DFT results

Within r2SCAN+rVV10, Tl₃Pb₂NpSe₆ (#12) is found to have a ΔE_hull of 21 meV/atom, a crystal binding energy relative to isolated atoms of 3.67 eV/atom, a crystallographic density Dx of 8.08 g cm⁻³ and a SOC-corrected formation energy of -0.735 eV/atom.
KEu(SeO4)2 (P-1) was studied in HSE06, where its computed bandgap energy equals 3.11 eV.
Within r²SCAN, Sr₂NiSn₆ (#164) is found to have a formation energy from the elements of -0.39 eV/atom.
ReF₅ (#15) was studied in r2SCAN+rVV10, where its ΔE_hull equals 18 meV/atom, its crystal binding energy relative to isolated atoms equals 4.38 eV/atom, its crystallographic density Dx equals 6.00 g cm⁻³ and its SOC-corrected formation energy equals -2.295 eV/atom.
Within r²SCAN, Mo₄Ru (#12) is found to have a hydrostatic bulk modulus of 273 GPa.
Within r2SCAN+rVV10, C₁₆H₁₇NSi (#11) is found to have an electron effective mass for density of states calculations of 1.7 m_0, an effective conduction band density of states (300 K) of 5.5e+19 cm^-3, an energy separation to the next conduction band of 0.15 eV, a hole effective mass mh* of 7.4 m_0, a density of states effective mass of holes of 6.0 m_0 and a 300 K effective density of valence-band states NV of 3.7e+20 cm^-3.
TaCrPt6 (P4/mmm) was studied in r²SCAN, where its elastic modulus c11 equals 351 GPa, its elastic modulus c12 equals 204 GPa, its elastic modulus c13 equals 201 GPa, its elastic modulus c33 equals 349 GPa, its elastic modulus c44 equals 131 GPa and its elastic modulus c66 equals 139 GPa.
Ba(AsF₆)F (#2) was studied in r²SCAN, where its Vzz at the Ba nucleus equals 12.5 ×10²¹ V/m², its barium electric field gradient (EFG) asymmetry parameter equals 0.93, its magnitude of CQ(Ba) equals 71.3 MHz, its position of the highest-frequency peak in the barium NQR spectrum equals 40.5 MHz, its Vzz at the As nucleus equals -0.38 ×10²¹ V/m² and its arsenic electric field gradient (EFG) asymmetry parameter equals 0.13.
La2RhCuZn4 (Amm2) was studied in r²SCAN, where its formation energy from the elements equals -0.47 eV/atom.
Within r²SCAN, Ti₃AuC (#221) is found to have a Ti 3d electron count per atom (filled states) of 2.8, a DOS-weighted average of E − EF over occupied Ti 3d states of -2.23 eV, an Au 5d electron count per atom (filled states) of 9.5, a DOS-weighted average of E − EF over occupied Au 5d states of -5.10 eV, a C 2p electron count per atom (filled states) of 3.4 and a DOS-weighted average of E − EF over occupied C 2p states of -3.70 eV.
Within r²SCAN, PdAgZn₅ (#74) is found to have a volume-normalised absorption cross-section of a small spherical particle in water over 400–700 nm of 17 μm²/μm³ and a volume-normalised absorption cross-section of a small spherical particle in water over 700–1350 nm of 3.7 μm²/μm³.
Cs₂Ca₂NpS₆ (#12) was studied in r2SCAN+rVV10, where its magnetization M equals 0.00 μB per atom.